DFT results

With HSE06 + spin-orbit coupling, we obtain for In0.625Al0.375As/AlSb on GaSb(001) a barrier height for electrons going from the first layer to the second layer of 0.935 eV, a barrier height for holes going from the first layer to the second layer of -0.277 eV, a calculated energy gap of the first layer of 0.798 eV and a calculated energy gap of the second layer of 1.456 eV. With a dielectric-dependent hybrid + spin-orbit coupling, we obtain for the junction between Ba₀.₅Sr₀.₅ZrO₃ and Ba₀.₅Sr₀.₅HfO₃, coherently strained to (001)-oriented BaSnO₃ (remark: this method failed a lab check: barrier for electrons) a barrier height for electrons going from the first layer to the second layer of 0.481 eV. Calculations on the junction between GaP and In₀.₁₂₅Al₀.₃₇₅Ga₀.₅P, coherently strained to (001)-oriented Al₀.₀₆₂₅Ga₀.₉₃₇₅P with HSE06 + spin-orbit coupling yield a barrier height for electrons going from the first layer to the second layer of -0.246 eV, a barrier height for holes going from the first layer to the second layer of 0.120 eV, a calculated energy gap of the first layer of 2.213 eV and a calculated energy gap of the second layer of 2.087 eV. Calculations on InAs0.8125P0.1875/In0.75Al0.25As on GaSb(001) with HSE06 + spin-orbit coupling yield a barrier height for electrons going from the first layer to the second layer of 0.224 eV, a barrier height for holes going from the first layer to the second layer of 0.013 eV, a calculated energy gap of the first layer of 0.393 eV and a calculated energy gap of the second layer of 0.631 eV. Calculations on the junction between AlP and AlAs, coherently strained to (110)-oriented AlP with HSE06 + spin-orbit coupling yield a barrier height for electrons going from the first layer to the second layer of -0.038 eV, a barrier height for holes going from the first layer to the second layer of -0.818 eV, a calculated energy gap of the first layer of 2.250 eV and a calculated energy gap of the second layer of 1.394 eV. With HSE06 + spin-orbit coupling, we obtain for Al0.0625Ga0.9375As0.9375Sb0.0625/AlAs0.875Sb0.125 on GaAs(001) a barrier height for electrons going from the first layer to the second layer of 0.019 eV, a barrier height for holes going from the first layer to the second layer of 0.379 eV, a calculated energy gap of the first layer of 1.226 eV and a calculated energy gap of the second layer of 1.624 eV. With HSE06 + spin-orbit coupling, we obtain for the junction between In₀.₇₅Ga₀.₂₅As₀.₅P₀.₅ and InAlP (In fraction 0.8125), coherently strained to (001)-oriented InP a barrier height for electrons going from the first layer to the second layer of 0.420 eV, a barrier height for holes going from the first layer to the second layer of 0.295 eV, a calculated energy gap of the first layer of 0.960 eV and a calculated energy gap of the second layer of 1.676 eV. With HSE06 + spin-orbit coupling, we obtain for the junction between GaAsP (P fraction 0.25) and SiGe (Ge fraction 0.875), coherently strained to (110)-oriented Ge (remark: this method failed a lab check: barrier for electrons) a barrier height for electrons going from the first layer to the second layer of -0.130 eV. Calculations on the junction between InGaAs (In fraction 0.5) and Al₀.₅₆₂₅Ga₀.₄₃₇₅As₀.₆₂₅Sb₀.₃₇₅, coherently strained to (001)-oriented In₀.₅Ga₀.₅As with HSE06 + spin-orbit coupling yield a barrier height for electrons going from the first layer to the second layer of 0.893 eV, a barrier height for holes going from the first layer to the second layer of -0.112 eV, a calculated energy gap of the first layer of 0.681 eV and a calculated energy gap of the second layer of 1.461 eV. Calculations on the junction between AlGaP (Al fraction 0.8125) and GaAs, coherently strained to (110)-oriented GaAs with HSE06 + spin-orbit coupling yield a barrier height for electrons going from the first layer to the second layer of 0.088 eV, a barrier height for holes going from the first layer to the second layer of -0.799 eV, a calculated energy gap of the first layer of 2.016 eV and a calculated energy gap of the second layer of 1.304 eV. Calculations on the junction between BiAl₀.₂₅Y₀.₇₅O₃ and BaSnO₃, coherently strained to (001)-oriented LaInO₃ with a dielectric-dependent hybrid + spin-orbit coupling (remark: this method failed a lab check: barrier for electrons) yield a barrier height for electrons going from the first layer to the second layer of -1.781 eV. With a dielectric-dependent hybrid + spin-orbit coupling, we obtain for the junction between KTaO₃ and LaScO₃, coherently strained to (001)-oriented LaScO₃ (remark: this method failed a lab check: barrier for electrons) a barrier height for electrons going from the first layer to the second layer of 2.461 eV. With HSE06 + spin-orbit coupling, we obtain for the junction between AlGaAs (Al fraction 0.75) and GaAsSb (Sb fraction 0.0625), coherently strained to (001)-oriented GaAs a barrier height for electrons going from the first layer to the second layer of -0.277 eV, a barrier height for holes going from the first layer to the second layer of -0.550 eV, a calculated energy gap of the first layer of 1.961 eV and a calculated energy gap of the second layer of 1.133 eV. Calculations on the junction between InP and AlPSb (Sb fraction 0.625), coherently strained to (001)-oriented InP with HSE06 + spin-orbit coupling yield a barrier height for electrons going from the first layer to the second layer of 0.484 eV, a barrier height for holes going from the first layer to the second layer of -0.485 eV, a calculated energy gap of the first layer of 1.384 eV and a calculated energy gap of the second layer of 1.383 eV. Calculations on Al0.1875Ga0.8125N/In0.125Al0.5Ga0.375N on GaN(10−10) with HSE06 + spin-orbit coupling yield a barrier height for electrons going from the first layer to the second layer of -0.031 eV, a calculated energy gap of the first layer of 3.503 eV and a calculated energy gap of the second layer of 3.465 eV. Calculations on the junction between AlAsP (P fraction 0.8125) and InGaP (In fraction 0.125), coherently strained to (001)-oriented In₀.₁₂₅Ga₀.₈₇₅P with HSE06 + spin-orbit coupling yield a barrier height for electrons going from the first layer to the second layer of 0.536 eV, a barrier height for holes going from the first layer to the second layer of -0.471 eV, a calculated energy gap of the first layer of 2.133 eV and a calculated energy gap of the second layer of 2.197 eV. With HSE06 + spin-orbit coupling, we obtain for GaSb/CdS0.625Te0.375 on InAs(110) (remark: this method failed a lab check: barrier for electrons) a barrier height for electrons going from the first layer to the second layer of -0.552 eV. Calculations on In0.125Al0.875As/Si0.125Ge0.875 on Ge(110) with HSE06 + spin-orbit coupling (remark: this method failed a lab check: barrier for electrons) yield a barrier height for electrons going from the first layer to the second layer of -0.061 eV. Calculations on NaNbO3/SrTiO3 on SrTiO3(001) with a dielectric-dependent hybrid + spin-orbit coupling (remark: this method failed a lab check: barrier for electrons) yield a barrier height for electrons going from the first layer to the second layer of 0.312 eV. With HSE06 + spin-orbit coupling, we obtain for the junction between AlAsSb (Sb fraction 0.8125) and GaSb, coherently strained to (001)-oriented InAs a barrier height for electrons going from the first layer to the second layer of -0.299 eV, a barrier height for holes going from the first layer to the second layer of -0.563 eV, a calculated energy gap of the first layer of 1.472 eV and a calculated energy gap of the second layer of 0.610 eV. Calculations on the junction between In₀.₂₅Ga₀.₇₅As₀.₃₇₅Sb₀.₆₂₅ and InAs, coherently strained to (001)-oriented InAs with HSE06 + spin-orbit coupling yield a barrier height for electrons going from the first layer to the second layer of -0.454 eV, a barrier height for holes going from the first layer to the second layer of 0.440 eV, a calculated energy gap of the first layer of 0.313 eV and a calculated energy gap of the second layer of 0.300 eV. Calculations on the junction between InGaSb (In fraction 0.6875) and InSb, coherently strained to (001)-oriented InP₀.₀₆₂₅Sb₀.₉₃₇₅ with HSE06 + spin-orbit coupling (remark: a layer has next to no gap) yield a barrier height for electrons going from the first layer to the second layer of 0.112 eV, a barrier height for holes going from the first layer to the second layer of 0.040 eV, a calculated energy gap of the first layer of -0.055 eV and a calculated energy gap of the second layer of 0.097 eV. With HSE06 + spin-orbit coupling, we obtain for the junction between ZnMgS (Zn fraction 0.1875) and MgSSe (Se fraction 0.125), coherently strained to (110)-oriented ZnSe a barrier height for electrons going from the first layer to the second layer of 0.160 eV, a barrier height for holes going from the first layer to the second layer of -0.044 eV, a calculated energy gap of the first layer of 4.116 eV and a calculated energy gap of the second layer of 4.232 eV. With a dielectric-dependent hybrid + spin-orbit coupling, we obtain for the junction between SrHfO₃ and LaAl₀.₅Y₀.₅O₃, coherently strained to (001)-oriented LaAl₀.₅Y₀.₅O₃ (remark: this method failed a lab check: barrier for electrons) a barrier height for electrons going from the first layer to the second layer of 0.747 eV.